First-principles data

| Crystal | System | Method | Remark | NQCC C_Q for ¹⁷O [MHz] | Asymmetry parameter η of the electric field gradient tensor |
|---|---|---|---|---|---|
| amorphous phase of InGaZnO<sub>4</sub> (3 K/ps quench) | O atom (neighbours Ga at 1.88 Å (which has 3 O), Ga at 1.89 Å (4 O), In at 2.16 Å (5 O); 2.55 Å from the defect) at interstitial H (charge -1; as H on metal; nearest metals Ga at 1.6 Å, In at 2.1 Å, Zn at 2.6 Å, Zn at 3.2 Å and Zn at 3.3 Å) | LAK on r²SCAN geometries | such values missed their lab check; a learned potential made the glass; usually not the lowest form at this charge; includes a lasting rearrangement of the glass | 4.81 | 0.60 |